Y3MnAl3SiGe (P-6) (without spin polarization) was studied in HISS (remark: doubtful: it includes the strain energy of another functional's geometry), where its energy relative to the ferromagnetic start equals 2564 meV per Mn atom.
namansilite (MnNaSi<sub>2</sub>O<sub>6</sub>) (without spin polarization) was studied in r2SCAN, where its energy relative to the ferromagnetic start equals 2493 meV per Mn atom.
GaHgMn<sub>4</sub>C<sub>2</sub> (P-6m2) (without spin polarization) was studied in AM05 (remark: doubtful: it includes the strain energy of another functional's geometry), where its energy relative to the ferromagnetic start equals 170.5 meV per Mn atom.
MnF<sub>3</sub> (Pm-3m) (ferromagnetic (001) planes stacked antiferromagnetically) was studied in OFR2 (remark: doubtful: it includes the strain energy of another functional's geometry), where its energy relative to the ferromagnetic start equals 88.54 meV per Mn atom.
Al<sub>4</sub>Pd<sub>2</sub>Mn (R-3m) (ferromagnetic (10-11) planes stacked antiferromagnetically) was studied in HISS (remark: doubtful: it includes the strain energy of another functional's geometry), where its energy relative to the ferromagnetic start equals 123.6 meV per Mn atom.
Within r2SCAN, Mn<sub>2</sub>Ca<sub>3</sub>N<sub>4</sub> (C2/m) (without spin polarization) (remark: doubtful: it includes the strain energy of another functional's geometry) is found to have an energy relative to the ferromagnetic start of 79.99 meV per Mn atom.
Within LDA, Mn<sub>2</sub>YC<sub>2</sub> (I4/mmm) (ferromagnetic (110) planes stacked antiferromagnetically) (remark: doubtful: it includes the strain energy of another functional's geometry) is found to have an energy relative to the ferromagnetic start of -3.23 meV per Mn atom.
Within r2SCAN+rVV10, NbMnCdZnO<sub>6</sub> (P1) (ferromagnetic (010) planes stacked antiferromagnetically) (remark: doubtful: it includes the strain energy of another functional's geometry) is found to have an energy relative to the ferromagnetic start of -4.40 meV per Mn atom.
MnNb<sub>2</sub>Se<sub>4</sub> (C2/m) (ferromagnetic (001) planes stacked antiferromagnetically) was studied in r2SCAN (remark: doubtful: it includes the strain energy of another functional's geometry), where its energy relative to the ferromagnetic start equals -3.31 meV per Mn atom.
Within r2SCAN, ZrMn6AlIn3Sn2 (P-6m2) (no spin) (remark: doubtful: it includes the strain energy of another functional's geometry) is found to have an energy relative to the ferromagnetic start of 766.0 meV per Mn atom.
Within LDA, Hf6MnAsP (P-6) (no spin) (remark: doubtful: it includes the strain energy of another functional's geometry) is found to have an energy relative to the ferromagnetic start of 0.05 meV per Mn atom.
Within PBEsol, Mn<sub>3</sub>Zr<sub>2</sub>Hf (P-3m1) (without spin polarization) is found to have an energy relative to the ferromagnetic start of 13.22 meV per Mn atom.
Within LDA, MnLaNP (P4/nmm) (without spin polarization) (remark: doubtful: it includes the strain energy of another functional's geometry) is found to have an energy relative to the ferromagnetic start of -47.96 meV per Mn atom.
Within rev-vdW-DF2, Mn<sub>3</sub>PdPt<sub>2</sub> (P3m1) (without spin polarization) (remark: doubtful: it includes the strain energy of another functional's geometry) is found to have an energy relative to the ferromagnetic start of 65.57 meV per Mn atom.
Within r2SCAN, Mn3Pd7 (C2/m) (no spin) (remark: doubtful: it includes the strain energy of another functional's geometry) is found to have an energy relative to the ferromagnetic start of 2501 meV per Mn atom.
Mn4SnSe8 (R-3m) (no spin) was studied in rMS-RPBEl (remark: doubtful: it includes the strain energy of another functional's geometry), where its energy relative to the ferromagnetic start equals 1477 meV per Mn atom.
Within r2SCAN, MnZnS2 (P3m1) (no spin) is found to have an energy relative to the ferromagnetic start of 2363 meV per Mn atom.
MnO<sub>4</sub> (P2/m) (ferromagnetic (100) planes stacked antiferromagnetically) was studied in r2SCAN+D3(BJ) (remark: doubtful: it includes the strain energy of another functional's geometry), where its energy relative to the ferromagnetic start equals 236.8 meV per Mn atom.
Within WC, graţianite (Bi<sub>2</sub>MnS<sub>4</sub>) (ferromagnetic (001) planes stacked antiferromagnetically) (remark: doubtful: it includes the strain energy of another functional's geometry) is found to have an energy relative to the ferromagnetic start of -7.76 meV per Mn atom.
MnLiKO<sub>2</sub> (C2/m) (without spin polarization) was studied in LDA+U (remark: doubtful: it includes the strain energy of another functional's geometry), where its energy relative to the ferromagnetic start equals 3586 meV per Mn atom.
Pd<sub>4</sub>MnSc<sub>5</sub> (P4/mmm) (without spin polarization) was studied in MS0 (remark: doubtful: it includes the strain energy of another functional's geometry), where its energy relative to the ferromagnetic start equals -18.30 meV per Mn atom.
MnPtS2 (R-3m) (no spin) was studied in RPA@PBEsol (remark: doubtful: it includes the strain energy of another functional's geometry), where its energy relative to the ferromagnetic start equals 453.9 meV per Mn atom.
ZnMnBa<sub>2</sub>O<sub>2</sub>SeS (P3m1) (ferromagnetic (0001) planes stacked antiferromagnetically) was studied in HSE06 (remark: doubtful: it includes the strain energy of another functional's geometry), where its energy relative to the ferromagnetic start equals 0.02 meV per Mn atom.
GaInMn<sub>2</sub>La<sub>6</sub>S<sub>14</sub> (P3) (without spin polarization) was studied in rMS-RPBEl (remark: doubtful: it includes the strain energy of another functional's geometry), where its energy relative to the ferromagnetic start equals 1317 meV per Mn atom.
MnBr3 (R-3) (spins alternating (10-10) planes) was studied in vdW-DF-cx (remark: doubtful: it includes the strain energy of another functional's geometry), where its energy relative to the ferromagnetic start equals -57.30 meV per Mn atom.
MnCdSSe (Pmm2) (ferromagnetic (010) planes stacked antiferromagnetically) was studied in r2SCAN (remark: doubtful: it includes the strain energy of another functional's geometry), where its energy relative to the ferromagnetic start equals -61.74 meV per Mn atom.
Mn<sub>2</sub>CaP<sub>2</sub> (I4/mmm) (without spin polarization) was studied in LDA (remark: doubtful: it includes the strain energy of another functional's geometry), where its energy relative to the ferromagnetic start equals 11.40 meV per Mn atom.
AlPd<sub>3</sub>Mn<sub>2</sub> (P4mm) (ferromagnetic (110) planes stacked antiferromagnetically) was studied in r2SCAN (remark: doubtful: it includes the strain energy of another functional's geometry), where its energy relative to the ferromagnetic start equals 60.96 meV per Mn atom.
Within r2SCAN+rVV10, MnGeSe4 (P2/m) (spins alternating (010) planes) (remark: doubtful: it includes the strain energy of another functional's geometry) is found to have an energy relative to the ferromagnetic start of 64.06 meV per Mn atom.
MnMg<sub>2</sub>IBr<sub>5</sub> (Cm) (without spin polarization) was studied in LDA (remark: doubtful: it includes the strain energy of another functional's geometry), where its energy relative to the ferromagnetic start equals 1572 meV per Mn atom.